DFT results

[PBEsol] CaHoPd2 (space group Fm-3m, #225), biaxially strained by +1.5% in the (001) plane (remark: not the ground state): magnetic moment per atom = 0.91 μ_B/atom
[HSE06] α-MnS (space group Fm-3m, #225) (remark: not the ground state): magnetic moment per atom = 2.50 μ_B/atom
[WC] NbTiO4 (space group I-4m2, #119): magnetic moment per atom = 0.10 μ_B/atom
[PBE] Mn2HgTe3 (space group Imm2) (remark: not the ground state): magnetic moment per atom = 1.66 μ_B/atom
[PW91] cubic SrRuO3 (remark: not the ground state): magnetic moment per atom = 0.39 μ_B/atom; vs expt.: SrRuO3 (orthorhombic perovskite, Pnma): saturation moment per atom = 0.28 μB
[PBEsol] CdCo3O4 (space group Cm, #8) (remark: not the ground state): magnetic moment per atom = 1.12 μ_B/atom
[PBE] EuGa3Al (space group I4mm, #107): magnetic moment per atom = 1.37 μ_B/atom
[r²SCAN] tetragonal BaFe2As2 (space group I4/mmm): magnetic moment per atom = 0.00 μ_B/atom
[HSE06] Ru2WVO8 (space group Cmmm, #65), using the Hf2WVO8 cell parameters (remark: doubtful): magnetic moment per atom = 0.08 μ_B/atom
[r²SCAN] AgNdO2 (space group I41/amd): magnetic moment per atom = 0.75 μ_B/atom
[RPBE] CoPd (space group R-3m, #166), -1.5% uniaxial deformation along [0001]: magnetic moment per atom = 1.07 μ_B/atom; vs expt.: unstrained CoPd (phase not stated): saturation moment per atom = 1.16 μB
[PBE] mu-Nb7Fe6: magnetic moment per atom = 0.51 μ_B/atom
[rSCAN] MnAu (space group C2/m, #12), biaxially strained by -0.5% in the (100) plane: magnetic moment per atom = 0.00 μ_B/atom
[r²SCAN] Mn2AlO3F (space group Pnma, #62): magnetic moment per atom = 0.00 μ_B/atom
[PBEsol] MnNiSSe (space group Pmc21), +1% uniaxial strain along [100], other dimensions held: magnetic moment per atom = 0.75 μ_B/atom
[LDA] KRbCr2O3 (space group R-3m, #166), under 3 GPa pressure: magnetic moment per atom = 0.92 μ_B/atom